DFT results

tetragonal (P42/nmc) ZrO2 with La on 12.5% of the cation sites and compensating vacancies on 3.12% of the O sites, with the dopants clustered on neighbouring sites, Zr$_{28}$La$_{4}$O$_{62}$ supercell, cell shape and volume relaxed to zero stress / r2SCAN+rVV10 (remark: the tetragonal cell is distorted, and is tetragonal only on average) / ECN of La: 7.4 / mean bond distance of La to its bonded neighbours: 2.431 Å / ECN of Zr: 6.5 / mean bond distance of Zr to its bonded neighbours: 2.148 Å / ECN of O: 3.3 / mean bond distance of O to its bonded neighbours: 2.167 Å
β-Si3N4(0001) with 6.0 NH2 and 6.0 NH per nm², reaction N-H* + N-SiCl3* → (N)2SiCl2* + HCl (later ligand exchange; following N-H* + SiCl4 → N-SiCl3* + HCl; the grafted Si is bonded to one NH of the surface), 1.50 nm² cell / RPBE//r2SCAN+rVV10 (remark: not checked against measurements) / reaction energy ΔE$_{r}$ to the isolated products: 1.27 eV / reaction energy ΔE before by-product desorption, products adsorbed: 0.82 eV / desorption energy of the gaseous product: 0.46 eV
tetragonal ZrO$_{2}$, rhenium atom occupying a zirconium lattice site ($\mathrm{Re_{Zr}}$) / DD-RSH-CAM / ZPL of the conduction-band-to-defect transition (initial charge state +2): 3.46 eV / Franck–Condon shift for electron capture at charge +2: 0.96 eV / average phonon energy for electron capture in charge state +2: 90 meV / classical electron capture barrier ΔE$_{b}$ (initial charge +2): 1.63 eV / free-to-bound emission peak (radiative electron capture, initial q = +2): 2.50 eV / emission FWHM at 300 K for electron capture in charge state +2: 0.71 eV
isolated slab with 8 metal-atom layers built from bulk ferroelectric Pca21 Hf$_{0.5}$Zr$_{0.5}$O$_{2}$ in the (110) orientation, polar axis along c, alternating Hf/Zr layers, 3 extra O per 37 Å² on each face, bound as peroxide / r2SCAN+rVV10 (remark: not checked against measurements) / percentage change from bulk in the separation of cation layers 7 and 8 (labelled from the surface whose vacuum level is higher): 4.4 %
amorphous In-Ga-Zn oxide (In:Ga:Zn = 2:2:1), 11 non-hydroxyl O atoms (those within 4 Å of the defect) at interstitial H (charge -1; as a hydroxyl; nearest metals In at 2.5 Å, In at 2.7 Å, Ga at 2.8 Å, In at 2.8 Å and In at 2.9 Å) / DFT-r2SCAN (remark: not checked against measurements; a learned potential made the glass; metals trap two of the electrons, and in HSE06 such forms are almost never as stable as charge +1; without the cell's charged background, about 0.2 eV higher per unit of positive charge) / site-averaged initial-state O 1s CLBE shift relative to the same sites without the defect: -0.13 eV
Ag (Fm-3m), Cr on Ag's site / RPBE (remark: the same calculation in PBEsol missed its lab check) / relaxation volume ΔV$_{rel}$: -1.6 Å³ / slope of the defect formation energy versus biaxial strain in the (111) plane (tensile positive): 8 meV/% / strain derivative of the defect formation energy under uniaxial tension along [100]: 1 meV/%
clean, distorted cubic TaN(100) surface, Al atom (bonded to 3 Cl, and to N of the surface) of intact adsorbed AlCl3, adsorbed at a surface density of 0.65 × 10¹⁴ per cm² / RPBE ΔSCF on r2SCAN+rVV10 geometries (remark: its lab check passed, but had no case like this; the thin slab distorts; the surface is metastable, as it has a lower form; the slab is probably too thin, so it may be 0.4 eV off; its calibration, in a metal, may not carry over) / Al 2p3/2 core-electron binding energy (CEBE) from E$_{F}$ on a scale anchored to one measured line: 75.29 eV
the reaction CH2CO* → CH2* + CO* on Mo(111) / r2SCAN+rVV10//rev-vdW-DF2 (remark: the same calculation in rev-vdW-DF2 missed its lab check) / activation energy from the adsorbed reactant: 0.51 eV / apparent activation barrier, referenced to the gas-phase reactant: -2.40 eV
monoclinic InGaZnO$_{4}$ (P2/m), tin atom occupying a gallium lattice site paired with an aluminum atom occupying a gallium lattice site ($\mathrm{Sn_{Ga}}$–$\mathrm{Al_{Ga}}$), Ga and Zn ordered in rows, charge +1, atom: Al with 5 O at 1.80 to 2.09 Å, part of the defect / DFT-r2SCAN / ground-state Bader charge of Al: 2.50 e
gas-phase dissociative electron attachment e⁻ + Si2Me6 → SiMe2(SiMe3)⁻ + CH3 / ωB97M-V//ωB97X-D3(BJ) (remark: not checked against measurements) / thermochemical onset at 0 K: 2.62 eV
gas-phase ion-pair formation e⁻ + SbH2(SMe) → SbH2⁺ + SMe⁻ + e⁻ / PBE0-D3(BJ)//ωB97X-D3(BJ) (remark: not checked against measurements) / thermochemical onset at 0 K: 9.39 eV
BH$_{3}$ adsorbate on a hydroxylated α-Al$_{2}$O$_{3}$(0001) surface with a bridging OH coverage of 15.3 per nm², molecular adsorption, coverage 0.73 nm⁻² / rev-vdW-DF2//r2SCAN+rVV10 (remark: not checked against measurements; counts from the monomer, though the vapour can be largely dimers) / adsorption energy, negative when adsorption is favourable: -1.63 eV
monoclinic HfO2 (P21/c), interstitial C, charge -1, spin 1/2, about C1 symmetry, nucleus: Hf with 7 O at 2.11 to 2.31 Å and 1 C at 2.17 Å, 2.17 Å from the atom with the most spin / DFT-HSE06 (remark: this charge is never the stable one; the isotropic part lacks core polarization) / smallest-magnitude principal value of the ¹⁷⁷Hf hyperfine tensor: 3.38 MHz / intermediate-magnitude principal value of the ¹⁷⁷Hf hyperfine tensor: 3.99 MHz / ¹⁷⁷Hf A-tensor eigenvalue of largest magnitude: 11.1 MHz
Ce-doped polar orthorhombic ZrO$_{2}$ (Pca2₁) with Ce on 6.25% of cation sites, film orientation (001), biaxial strain 0%, one Zr$_{30}$Ce$_{2}$O$_{64}$ SQS, switching path: uniform, via Pbcm, oxygen through the cation planes / HSE06 on r2SCAN+rVV10 geometries / calculated band gap (at the transition state): 4.01 eV
one Cl atom replacing one O atom in amorphous In-Ga oxide (In:Ga atomic ratio 1:2), O site, first coordination shell in the undefected structure: 2 Ga (1.94, 1.97 Å) + 1 In (2.19 Å) / DFT-r2SCAN (remark: a learned potential made the glass; not checked against measurements; one site in one model) / energy of reaction of ½Cl$_{2}$ with the oxygen vacancy of charge 0 to give a filled site of charge +1 (Fermi level at the bottom of the conduction band, negative if energetically favourable): -2.98 eV / energy of reaction of ½Cl$_{2}$ with the oxygen vacancy of charge +2 to give a filled site of charge +1 (Fermi level at the bottom of the conduction band, negative if energetically favourable): -1.77 eV
RuAl (Pm-3m), Fe on Al's site / r2SCAN + defect scattering theory (remark: not checked against measurements) / dilute-limit defect resistivity per at.%: 5.63 μΩ cm per at.%
the aqueous equilibrium [YCl2(H2O)6]⁺ ⇌ [YCl2(OH)(H2O)4] + H2O + H⁺ / ωB97M-V/SMD//B3LYP-D4 with 12 explicit outer waters (remark: this method missed its lab check; the method's mean absolute error on like measurements is 1.6 log units; a species may have a lower form) / acidity constant pK_a at 25 °C: 8.9 / standard-state reaction Gibbs free energy (25 °C): 50.8 kJ/mol
Si(100)-(2×1), with one H on each dimer atom versus amorphous SiO2 with 4.1 OH per nm², initial uptake of BCl3 with no inhibitor, precursor at 10 Pa / transition-state theory on optB88-vdW//r2SCAN+rVV10 (no better than guessing on published processes) (remark: r2SCAN+rVV10 missed its lab check on sticking probabilities; first steps on ideal surfaces, not a film's selectivity; one patch of a glass that a learned potential made; the limits are for a further step that takes 1 s or no time; the slab has a lower form; this approach missed its lab check on selectivity) / lower limit of log₁₀[r$_{uptake}$(H-terminated Si)/r$_{uptake}$(SiO$_{2}$)] at 400 °C: -14.5 / lower limit of log₁₀[r$_{uptake}$(H-terminated Si)/r$_{uptake}$(SiO$_{2}$)] at 500 °C: -13.9 / lower limit of log₁₀[r$_{uptake}$(H-terminated Si)/r$_{uptake}$(SiO$_{2}$)] at 600 °C: -13.8 / log10 uptake rate ratio (H-terminated Si/SiO$_{2}$, 400 °C, upper bound): -5.4 / log10 uptake rate ratio (H-terminated Si/SiO$_{2}$, 500 °C, upper bound): -4.7 / log10 uptake rate ratio (H-terminated Si/SiO$_{2}$, 600 °C, upper bound): -4.1
CH$_{3}$N(CH$_{2}$)CH$_{2}$CHN(C)CH$_{3}$ on the Al/Co-terminated (110) surface of CoAl / rev-vdW-DF2 / sum of net atomic Bader charges over the adsorbate: -1.26 e / ΔΦ upon adsorption (1 adsorbate per 0.91 nm²): -1.59 eV / largest harmonic frequency of the adsorbed species: 3027 cm⁻¹
Co/Si-terminated CoSi(100) with one Si atom 0.6 Å below the surface replaced by I, off-site relaxation of I / rev-vdW-DF2 (remark: this method missed its lab check on pure metals; the clean slab may be magnetic) / substitution energy ΔE$_{sub}$ (I source: HI gas minus 0.5 H$_{2}$, Si sink: solid Si): 0.43 eV
gaseous ScCl3(OMe2)⁻, doublet, anion of: trichloro(dimethyl ether)scandium / ωB97X-D3(BJ) / Hirshfeld charge of the scandium atom: 0.16 e / minimum Hirshfeld atomic charge q(Cl): -0.42 e / most positive Hirshfeld charge on a single Cl atom: -0.41 e / Hirshfeld charge on the dimethyl ether ligand: 0.08 e / Hirshfeld N$_{α}$ − N$_{β}$ for the Sc atom: 0.88 / Hirshfeld spin on each Cl: 0.02
the second intermediate in the aqueous cleavage of the Hf-O bond of Hf(OH)3-OAl(OH)2(H2O) (a cluster model of doped or mixed HfO2) by HF2⁻, 3 further explicit waters, etchant at 1 mol/L, a path on which the metal first binds the new group; at this point: with the bond whole and a new group other than water on the metal / B3LYP-D4/C-PCM / distance between the central Hf and the leaving O: 2.182 Å
NO on mono-F-terminated Si(100)-(2×1), both dimer atoms carrying one F each, molecular adsorption, coverage 0.85 nm⁻² / RPBE-D3//r2SCAN+rVV10 (remark: not checked against measurements; at best metastable, as a reacted form is lower in r2SCAN+rVV10) / adsorption energy, negative when adsorption is favourable: -0.16 eV
atomic O adlayer on W(110), in-plane cell area 1.14 nm² / r2SCAN+rVV10//rev-vdW-DF2 (remark: the surface itself rearranges; lies above a mixture of thinner and denser layers in rev-vdW-DF2; may be far too high, as forms that rebuild the surface were set aside) / adlayer formation energy per adsorbate at 15.8/nm², with gas-phase O$_{2}$ as the reference state: -3.89 eV